First-principles data

Within LAK, LaBiAl2O6 (P42/mcm) (remark: doubtful: it includes the strain energy of another functional's geometry) is found to have a ΔE relative to the I-42m configuration of 3.295 meV/atom.

tetragonal BaPbRu2O6 (P4/nbm) was studied in DFT (PBE) (remark: doubtful: it includes the strain energy of another functional's geometry), where its ΔE relative to the I-42m configuration equals 6.118 meV/atom.

Within r2SCAN meta-GGA, orthorhombic Zn4Se2TeS (Amm2) is found to have a ΔE relative to the I-42m configuration of 22.42 meV/atom.